DFT results

compound; system; method; remark; initial-state contribution to the Ga 1s binding energy shift from the average over Ga atoms in the defect-free film [eV]; defect-induced initial-state shift in the Ga 1s binding energy of the same atom [eV]
amorphous gallium zinc oxide with an atomic Ga:Zn ratio of 5:1; "Ga atom (bonded to 4 O and 1 H; to 6 O without the defect; 2.13 Å from the defect) at an O vacancy holding one H (charge +1; as H on metal; the missing O was bonded to 3 Ga; nearest metals Ga at 1.8 Å, Ga at 2.3 Å, Ga at 3.1 Å, Zn at 3.1 Å and Ga at 3.5 Å)"; r²SCAN; "not checked against measurements; a learned potential made the glass; without the cell's charged background, about 0.2 eV higher per unit of positive charge; with the core hole its sign may differ"; 0.15; 0.10
amorphous In-Ga-Zn oxide (In:Ga:Zn = 2:3:1); "Ga atom (with a share of the trapped electrons; neighbours O at 1.88, 1.90 and 1.95 Å; nearest metal In at 2.63 Å; 1.7 Å from the defect) at an O vacancy (charge 0; the missing O was bonded to 1 In, 2 Ga and 1 Zn; nearest metals In at 1.6 Å, Ga at 1.7 Å, Ga at 2.3 Å, Zn at 2.8 Å and Ga at 3.4 Å)"; r²SCAN; "not checked against measurements; a learned potential made the glass; with the core hole its sign may differ"; -0.10; -0.01
amorphous In-Ga oxide (In:Ga = 1:5); "Ga atom (bonded to 5 O; to 4 O without the defect; 3.47 Å from the defect) at interstitial H (charge -1; as a hydroxyl; nearest metals Ga at 2.3 Å, Ga at 2.5 Å, Ga at 2.6 Å, Ga at 2.7 Å and Ga at 2.9 Å)"; r²SCAN; "not checked against measurements; a learned potential made the glass; metals trap two of the electrons, and in HSE06 such forms are almost never as stable as charge +1; includes a lasting rearrangement of the glass; without the cell's charged background, about 0.2 eV higher per unit of positive charge; with the core hole its sign may differ"; -0.60; -0.57
amorphous In-Ga-Zn oxide (In:Ga:Zn = 1:2:1); "Ga atom (bonded to 4 O; 3.77 Å from the defect) at interstitial H (charge +1; as a hydroxyl; nearest metals In at 2.6 Å, Zn at 2.7 Å, In at 2.8 Å, Zn at 2.9 Å and In at 3.0 Å)"; r²SCAN; "not checked against measurements; a learned potential made the glass; without the cell's charged background, about 0.2 eV higher per unit of positive charge; with the core hole its sign may differ"; -0.07; 0.00
amorphous InGaZnO_x (In/Ga/Zn molar ratio 1/4/1); "Ga atom (bonded to 4 O; 2.94 Å from the defect) at an O vacancy holding two H (charge 0; as two H on metals; the missing O was bonded to 1 In, 1 Ga and 2 Zn; nearest metals Zn at 1.9 Å, Zn at 2.0 Å, In at 2.2 Å, Ga at 2.3 Å and Ga at 3.6 Å)"; r²SCAN; "not checked against measurements; a learned potential made the glass; includes a lasting rearrangement of the glass; with the core hole its sign may differ"; -0.03; 0.00